Simulation summary

Task: estimate the DFT-r2SCAN result for the substitutional-interstitial V-N pair (V on the Cu site) in Cu (space group Fm$\bar{3}$m) (108-site cell, d$_{pair}$ = 1.76 Å, 4 host neighbors in common, CN(N–Cu) = 5).
Answer: μ(V) 1.10 μB and μ(N) 0.08 μB

Q: What does optB86b-vdW on r2SCAN geometries give for interstitial vanadium diffusion in Ni$_{3}$Si (nickel silicide) (space group Pm$\bar{3}$m)?
A: The V magnetic moment in the lowest-energy configuration is 0 μB.